{"formula": "F8 In1 Li2 Ni1", "sg": "#65", "case": "9 GPa", "xc": "HSE06", "calculated band gap [eV]": 3.35}
{"formula": "Cd6 O8 Sn1", "sg": "#225", "case": "2 GPa", "xc": "HSE12s", "calculated band gap [eV]": 1.79}
{"formula": "Al2 O6 Pb1 Sn1", "sg": "#38", "xc": "HSE06", "calculated band gap [eV]": 2.78}
{"formula": "Cd1 S1 Sn1 Te1", "sg": "#8", "case": "1.5 GPa", "xc": "PBEsol", "calculated band gap [eV]": 0.00}